Task: estimate the DFT-PBEsol result for Al4P2AsSb [I-42m, No. 121].
Answer: incompressibility 73 GPa